Calculated properties

According to r2SCAN, a sheet of TiBr3 has a mean distance to the nearest neighbour of 2.583 Å, a height between the outermost atoms of 2.977 Å, a lattice constant a of 6.440 Å and a mean distance from the Br site to its 2 nearest neighbours of 2.583 Å.
At the PBEsol level, Mn3Se2 (P4mm) (+4.5% shear strain between [100] and [001]) shows a mean distance to the nearest neighbour of 2.389 Å, a shortest distance from Mn to its first shell of neighbours of 2.359 Å and a longest distance from Mn to its first shell of neighbours of 2.609 Å.
At the rev-vdW-DF2 level, Sb4Se3Te3 (C2/m) (applied [010]–[100] shear of +3%) shows a mean distance to the nearest neighbour of 2.909 Å, a shortest distance from Sb to its first shell of neighbours of 2.820 Å and a longest distance from Sb to its first shell of neighbours of 3.163 Å.
At the PBEsol level, CsNa2CuSe2 (P4mm) (lattice fixed to that of CsNa2CuTe2) shows a mean distance to the nearest neighbour of 2.748 Å and a mean distance from the Se site to its first shell of neighbours of 2.725 Å.
At the PBE level, Al6Se7 (P21/m) (under biaxial strain of +2% in the (100) plane, other dimensions fixed) shows a mean distance to the nearest neighbour of 2.559 Å, a shortest distance from Se to its first shell of neighbours of 2.477 Å and a longest distance from Se to its first shell of neighbours of 2.780 Å.
At the PBEsol level, BaCaGa2Bi2 (P2/m) (uniaxial [100] strain of +2.4%, laterally clamped) shows a mean distance to the nearest neighbour of 2.893 Å, a shortest distance from Ba to its first shell of neighbours of 3.691 Å and a longest distance from Ba to its first shell of neighbours of 3.741 Å.
At the PBE level, pre-perovskite PbTiO3 (I4/m) (-2.25% biaxial strain in the (110) plane, other dimensions held) shows a mean distance to the nearest neighbour of 1.920 Å, a shortest distance from Ti to its first shell of neighbours of 1.771 Å and a longest distance from Ti to its first shell of neighbours of 1.930 Å.
According to PBE+D3(BJ), HfSSe (P3m1) (applied [11-20]–[1-100] shear of +1.2%) has a mean distance to the nearest neighbour of 2.593 Å, a shortest distance from Hf to its first shell of neighbours of 2.535 Å and a longest distance from Hf to its first shell of neighbours of 2.678 Å.
At the PBEsol level, EuYRu4Al6 (P6/mmm) (applied [1-100]–[0001] shear of +0.75%) shows a mean distance to the nearest neighbour of 2.633 Å, a shortest distance from Eu to its first shell of neighbours of 3.131 Å and a longest distance from Eu to its first shell of neighbours of 3.383 Å.
At the PBE level, a sheet of InGa5Te5Se (+0.75% equibiaxial in-plane strain) shows a mean distance to the nearest neighbour of 2.606 Å, a height between the outermost atoms of 5.415 Å, a shortest distance from Te to its first shell of neighbours of 2.689 Å and a longest distance from Te to its first shell of neighbours of 2.859 Å.
According to PBEsol, Ba2ScTaO6 (Pmm2) (under biaxial strain of -3% in the (010) plane, other dimensions fixed) has a mean distance to the nearest neighbour of 2.125 Å, a shortest distance from O to its first shell of neighbours of 1.953 Å and a longest distance from O to its first shell of neighbours of 2.184 Å.
At the PBEsol level, SnGe2Se3 (Cm) (+1.5% shear strain between [001] and [010]) shows a mean distance to the nearest neighbour of 2.677 Å, a shortest distance from Ge to its first shell of neighbours of 2.629 Å and a longest distance from Ge to its first shell of neighbours of 3.150 Å.
According to PBE, ZrGe3O8 (C222) (lattice fixed to that of ZrTi3O8) has a mean distance to the nearest neighbour of 1.959 Å and a mean distance from the Ge site to its 6 nearest neighbours of 1.968 Å.
According to PBE, WMoN2 (P3m1) (under biaxial strain of -2.4% in the (0001) plane, other dimensions fixed) has a mean distance to the nearest neighbour of 2.136 Å, a shortest distance from N to its first shell of neighbours of 2.114 Å and a longest distance from N to its first shell of neighbours of 2.218 Å.
According to PBE+D3(BJ), TaSe2 (R-3m) (lattice fixed to that of TaS2) has a mean distance to the nearest neighbour of 2.560 Å and a mean distance from the Se site to its 3 nearest neighbours of 2.560 Å.
At the PBE level, a sheet of GeS (-2% equibiaxial in-plane strain) shows a mean distance to the nearest neighbour of 2.427 Å, a height between the outermost atoms of 2.572 Å, a shortest distance from S to its first shell of neighbours of 2.427 Å and a longest distance from S to its first shell of neighbours of 2.452 Å.
At the PBE level, RuIr3O8 (R-3) (+3% biaxial strain in the (11-20) plane, other dimensions held) shows a mean distance to the nearest neighbour of 2.035 Å, a shortest distance from O to its first shell of neighbours of 2.016 Å and a longest distance from O to its first shell of neighbours of 2.076 Å.
At the LDA level, a sheet of HfSe2 (+2.4% uniaxial strain in its plane, at right angles to a shortest lattice vector, other dimensions held) shows a mean distance to the nearest neighbour of 2.639 Å, a height between the outermost atoms of 3.081 Å, a shortest distance from Se to its first shell of neighbours of 2.639 Å and a longest distance from Se to its first shell of neighbours of 2.655 Å.
At the PBE level, Li4AgCl5 (R-3m) (+2% uniaxial strain along [11-20], other dimensions held) shows a mean distance to the nearest neighbour of 2.604 Å, a shortest distance from Li to its first shell of neighbours of 2.576 Å and a longest distance from Li to its first shell of neighbours of 2.624 Å.
At the PBEsol level, In3Ga2AlN6 (P3m1) (applied [11-20]–[1-100] shear of +1.5%) shows a mean distance to the nearest neighbour of 1.990 Å, a shortest distance from N to its first shell of neighbours of 1.868 Å and a longest distance from N to its first shell of neighbours of 2.180 Å.
At the PBE level, body-centered tetragonal ZnO (under biaxial strain of +1% in the (001) plane, other dimensions fixed) shows a mean distance to the nearest neighbour of 1.984 Å, a shortest distance from Zn to its first shell of neighbours of 1.984 Å and a longest distance from Zn to its first shell of neighbours of 2.053 Å.
According to PBEsol, SnSi4 (C2) (lattice fixed to that of GeSi4) has a mean distance to the nearest neighbour of 2.329 Å and a mean distance from the Sn site to its 4 nearest neighbours of 2.505 Å.
At the PBE level, a sheet of AgPb4O4Cl (-0.5% equibiaxial in-plane strain) shows a mean distance to the nearest neighbour of 2.310 Å, a height between the outermost atoms of 5.914 Å, a shortest distance from Cl to its first shell of neighbours of 2.483 Å and a longest distance from Cl to its first shell of neighbours of 2.483 Å.
At the r2SCAN level, NaNbO3 (R3m) (under biaxial strain of +2.4% in the (0001) plane, other dimensions fixed) shows a mean distance to the nearest neighbour of 2.016 Å, a shortest distance from O to its first shell of neighbours of 1.886 Å and a longest distance from O to its first shell of neighbours of 2.159 Å.
According to PBE, a sheet of Ge2SSe (+1.2% equibiaxial in-plane strain) has a mean distance to the nearest neighbour of 2.470 Å, a height between the outermost atoms of 2.489 Å, a shortest distance from Ge to its first shell of neighbours of 2.399 Å and a longest distance from Ge to its first shell of neighbours of 2.638 Å.
According to PBE, Ir2ZnB2 (I4/mmm) (under biaxial strain of -3.6% in the (001) plane, other dimensions fixed) has a mean distance to the nearest neighbour of 2.186 Å, a shortest distance from Ir to its first shell of neighbours of 2.128 Å and a longest distance from Ir to its first shell of neighbours of 2.128 Å.
According to PBE, a sheet of Sn3GeS4 has a mean distance to the nearest neighbour of 2.631 Å, a height between the outermost atoms of 2.430 Å, a lattice constant a of 6.848 Å and a mean distance from the S site to its 4 nearest neighbours of 2.686 Å.
According to PBEsol, YScInN3 (P3m1) (+1.6% biaxial strain in the (10-10) plane, other dimensions held) has a mean distance to the nearest neighbour of 2.319 Å, a shortest distance from In to its first shell of neighbours of 2.337 Å and a longest distance from In to its first shell of neighbours of 2.396 Å.
According to PBEsol, BaSrTi2O6 (Imm2) (under biaxial strain of +1.5% in the (001) plane, other dimensions fixed) has a mean distance to the nearest neighbour of 2.059 Å, a shortest distance from Ba to its first shell of neighbours of 2.726 Å and a longest distance from Ba to its first shell of neighbours of 2.868 Å.
According to r2SCAN, K3LaI6 (Fm-3m) (on the lattice of K3LaBr6) has a mean distance to the nearest neighbour of 3.245 Å and a mean distance from the I site to its 2 nearest neighbours of 2.998 Å.
At the PBEsol level, ScInTe2H2 (Pmm2) (lattice fixed to that of ScGaTe2H2) shows a mean distance to the nearest neighbour of 2.249 Å and a mean distance from the In site to its 2 nearest neighbours of 1.910 Å.
At the PBE level, PbSnSTe (Pmmn) (uniaxial [001] strain of +2.4%, laterally clamped) shows a mean distance to the nearest neighbour of 2.999 Å and a shortest distance from S to its first shell of neighbours of 2.863 Å.